{"compound": "reaction MoO2(acac)2(g) + 1/3 (CH3)2NNH2(g) → Mo(s) + 1/3 CH3NCH2(g) + 11/3 CH3CHO(g) + 1/3 HCN(g) + 7/3 CO(g)", "system": "acac: acetylacetonate", "method": "r2SCAN+rVV10//rev-vdW-DF2", "remark": "this method missed its lab check, putting depositions too far uphill", "electronic reaction energy [eV]": 7.03, "reaction free energy with each gas at 1 bar (200 °C) [eV]": 2.25, "reaction free energy with each gas at 1 bar (300 °C) [eV]": 1.35, "reaction free energy with each gas at 1 bar (400 °C) [eV]": 0.47}
{"compound": "reaction Al(CH3)3(g) + 1/3 [CuCl]3(g) → Cu(s) + Al(CH3)2Cl(g) + CH3(g)", "method": "optB88-vdW//rev-vdW-DF2", "remark": "this method missed its lab check, putting depositions too far uphill", "electronic reaction energy [eV]": 0.34, "reaction free energy with each gas at 1 bar (200 °C) [eV]": -0.14, "reaction free energy with each gas at 1 bar (300 °C) [eV]": -0.23, "reaction free energy with each gas at 1 bar (400 °C) [eV]": -0.31}